{"compound": "TiVO4", "space_group": "Pmc21", "system": "neutral V vacancy, 24-atom cell", "method": "TM", "net spin moment of the cell [μB]": 0.999, "largest spin moment on one atom [μB]": 0.633}
{"compound": "PbZnSeTe", "space_group": "P3m1", "system": "sheet, 1 layer", "method": "SOGGA", "mean electron mass [m_e]": 0.18}
{"compound": "bcc Ag", "method": "WC", "density of states within about 0.4 eV of the Fermi level [states/eV per atom]": 0.276}
{"compound": "KNi2Te2", "space_group": "Fmmm", "method": "HSE", "remark": "doubtful: it relaxed to a cell whose proportions differ from the given one's by over 8%", "volume [Å³/atom]": 23.9}
{"compound": "CaZnO2(001) slab", "space_group": "Pnma", "system": "16.0 Å film", "method": "HSE", "ionization energy [eV]": 6.95}
{"compound": "TiHfCN(110) slab", "space_group": "P4/mmm", "system": "4.4 Å film", "method": "GGA-PBEsol", "surface energy [J/m2]": 1.86}
{"compound": "CsK2I2Br", "space_group": "Cmmm", "method": "HSE", "energy of formation [eV/atom]": -1.75}
{"compound": "NiAs-type TiSe", "space_group": "P63/mmc", "system": "Re substituting for Ti, 1 in 18", "method": "rev-vdW-DF2", "remark": "doubtful: it includes the strain energy of another functional's geometry", "substitution energy [eV]": 3.76}
{"compound": "Ti3Te4", "space_group": "C2/m", "method": "r²SCAN", "lattice constant a [Å]": 14.37, "lattice constant b [Å]": 3.844, "lattice constant c [Å]": 7.089, "density [g/cm³]": 6.375, "mean distance to the nearest neighbour [Å]": 2.752, "β of the conventional cell [°]": 119.5}
{"compound": "cubic BaMoO3", "method": "DFT-LDA", "density of states within about 0.4 eV of the Fermi level [states/eV per atom]": 0.381}
{"compound": "La4Ir3Cu", "space_group": "Pmm2", "system": "neutral missing Ir atom (v_Ir) (site 3 of 3), 32-atom cell, from the pure elements", "method": "optB88-vdW", "remark": "doubtful: it includes the strain energy of another functional's geometry", "defect formation energy [eV]": 1.36}
{"compound": "CsSiP2O7F", "space_group": "P2_1", "system": "Ga replacing Si (Ga_Si), 1 in 4", "method": "r²SCAN+rVV10", "net spin moment of the cell [μB]": 1, "largest spin moment on one atom [μB]": 0.097}
{"compound": "Sc4Ru3Pd", "space_group": "P4/mmm", "method": "r²SCAN+SOC", "density of states within about 0.4 eV of the Fermi level [states/eV per atom]": 0.543}
{"compound": "CuFe2S3", "space_group": "Pnma", "system": "Cl replacing S (Cl_S) (next to 2 Cu and 2 Fe), 1 in 12", "method": "GGA-PBEsol", "remark": "doubtful: the run may have ended in a false, metastable or unconverged electronic or spin state", "density of states within about 0.4 eV of the Fermi level [states/eV per atom]": 0.630}
{"compound": "In6GaNAs6", "space_group": "Cm", "system": "neutral missing As atom (v_As) (site 3 of 6), 42-atom cell, from the pure elements", "method": "mBEEF", "remark": "doubtful: it includes the strain energy of another functional's geometry", "defect formation energy [eV]": 2.37}
{"compound": "In2TeS", "system": "P replacing S (P_S) in a sheet, 1 in 9", "method": "HSE", "calculated gap between filled and empty levels [eV]": 0.829, "net spin moment of the cell [μB]": 1, "largest spin moment on one atom [μB]": 0.445}
{"compound": "Mg2Ir2Si(100) slab", "space_group": "P4/mbm", "system": "12.2 Å film", "method": "rev-vdW-DF2", "work function [eV]": 4.22}
{"compound": "FeCoPd2", "space_group": "I4/mmm", "method": "HSE", "calculated band gap [eV]": 0.00}
{"compound": "HfTi2CrC4", "space_group": "P-1", "method": "r²SCAN", "density of states within about 0.4 eV of the Fermi level [states/eV per atom]": 0.290, "spin polarisation near the Fermi level [%]": 53.09, "largest spin moment on one atom [μB]": 1.986}
{"compound": "AgInTe4", "space_group": "P-1", "method": "r²SCAN", "lattice constant a [Å]": 4.304, "lattice constant b [Å]": 6.833, "lattice constant c [Å]": 7.341, "density [g/cm³]": 6.625, "mean distance to the nearest neighbour [Å]": 2.787, "mean distance from Ag to its 6 nearest neighbours [Å]": 2.992}
{"compound": "orthorhombic MgSiN2", "space_group": "Pna21", "system": "Se substituting for N (site 1 of 2), 1 in 16", "method": "HSE", "calculated widest gap near the Fermi level [eV]": 3.149, "calculated gap between filled and empty levels [eV]": 1.468, "net spin moment of the cell [μB]": 1, "largest spin moment on one atom [μB]": 0.100, "experimental value": "undoped MgSiN2 (Pna21): band gap 5.6 eV (X-ray emission and absorption)"}
{"compound": "Sc4Co2Cu", "space_group": "R-3m", "system": "(0001) surface, 14.1 Å film", "method": "GGA-PBEsol", "calculated band gap [eV]": 0.00}
{"compound": "HgGa2Se2", "space_group": "C2/m", "system": "(010) surface, 5.6 Å film", "method": "r²SCAN", "remark": "doubtful: it includes the strain energy of another functional's geometry", "surface energy [J/m2]": 0.54}
{"compound": "Zr5AgSn3", "space_group": "P6_3/mcm", "system": "Ga replacing Sn (Ga_Sn), 8.33% Ga", "method": "r²SCAN+SOC", "density of states within about 0.4 eV of the Fermi level [states/eV per atom]": 0.661}